First-principles data

Within optB88-vdW, an ultrathin sheet of TiPBr (-3% in-plane uniaxial strain perpendicular to the shortest lattice vector) is found to have a work function of 5.55 eV.

tetragonal GaBP2 in P-4m2, #115 was studied in AM05, where its bulk modulus equals 115 GPa.

tetragonal MgLa2O4 in I4/mmm, #139 (+0.8% (001) biaxial strain) was studied in LAK, where its computed band gap equals 3.02 eV.

Within GLLB-SC, orthorhombic ZnGaAlO4 in Imma, #74 (+2.4% (001) biaxial strain) is found to have a computed smallest direct gap of 5.433 eV.

Within GGA-PBE, trigonal GaAlAsSb in P3m1, #156 (under uniaxial strain of +1.2% in the [1-100] direction) is found to have a lowest optical phonon at the zone centre (negative if imaginary) of 49.17 cm⁻¹.

tetragonal TiTaRuCu in P4mm, #99 was studied in LDA, where its volume equals 14.1 Å³ per atom.

orthorhombic Pt5PdGe2Si in Amm2, #38 (under uniaxial strain of +3% in the [010] direction) was studied in r²SCAN, where its density of states within about 0.2 eV of the Fermi level equals 0.208 states/eV per atom, its energy relative to the unstrained cell equals 4.680 meV/atom and its uniaxial stress, positive in tension equals 3.443 GPa.

Within r²SCAN, tetragonal CaAu3 in I4/mmm, #139 is found to have a computed band gap of 0.00 eV.

In experiments on HfO2 (PbCl2 type, Pnma), the bulk modulus is 340 GPa. cubic HfO2 in Fm-3m, #225 was studied in PET-OMAD-S (machine-learned potential), where its bulk modulus equals 272 GPa.

Within r²SCAN, BaSrZr2O6 in P4/mmm (+3.6% biaxial strain in the (001) plane) is found to have an electron effective mass of 0.55 electron masses.

Within PBE0, monoclinic GeSi3 in Cm, #8 is found to have a computed band gap of 1.60 eV.

CoPtPAs in Pmm2 was studied in r²SCAN, where its density of states within about 0.2 eV of the Fermi level equals 0.572 states/eV per atom.

Within r²SCAN, monoclinic ZrTi6PtSi8 in Pm, #6 is found to have a formation energy of -0.71 eV per atom.

Within WC, monoclinic HfWTi2Si4 in Pm, #6 is found to have a computed band gap of 0.00 eV.

orthorhombic Nb2CN in Imm2, #44 (+1% (001) biaxial strain) was studied in SevenNet-0 (machine-learned potential), where its energy relative to the unstrained cell equals 4.121 meV/atom and its mean in-plane stress, positive in tension equals 5.662 GPa.

Within GGA-PBE, trigonal Al5GaP6 in P31m, #157 (-1.6% (0001) biaxial strain) is found to have a lowest optical phonon at the zone centre (negative if imaginary) of 96.19 cm⁻¹.